Calculated properties

| Formula | Symmetry | Case | Functional | Remark | Bulk modulus [GPa] |
|---|---|---|---|---|---|
| HfTiNi2Ge4 | P4mm | - | MACE-MPA-0 (machine-learned potential) | - | 123 |
| intermetallic Mn₄PdPtNi₄ | P4/m, tetragonal | - | DFT-PBEsol | - | 188 |
| potassium manganese fluoride K₂MnF₅ | P4/mmm, tetragonal | - | PET-OMat-S (machine-learned potential) | not the ground state | 22 |
| SrCaNI | P6̄m2, hexagonal | - | DFT-r2SCAN | - | 50 |
| intermetallic Sr₃Mg₄Y | P4/mmm, tetragonal | - | WC | - | 26 |
| W₄AuGeC₂ | P6̄m2, hexagonal | with the lattice vectors of Cr₄AuGeC₂ | DFT-r2SCAN | - | 484 |
| In₄GeP₂Te | I4̄2m, tetragonal | - | PET-OMAD-S+D3(BJ) (machine-learned potential) | - | 55 |
| intermetallic MoCo₇ | P6̄m2, hexagonal | - | DFT-r2SCAN | doubtful | 207 |
| Ba3SrGe2O8 | Amm2 | - | MACE-MPA-0 (machine-learned potential) | - | 92 |
| Hf2TaRu | P4/mmm | - | DFT-PBEsol | - | 176 |
| scandium nickel manganese germanide Sc₂Ni₃MnGe₄ | P4̄m2, tetragonal | - | MACE-MPA-0 (machine-learned potential) | - | 116 |
| Pb3SiC | Cm | - | SevenNet-l3i5 (machine-learned potential) | doubtful: it relaxed to a cell whose proportions differ from the given one's by over 8% | 24 |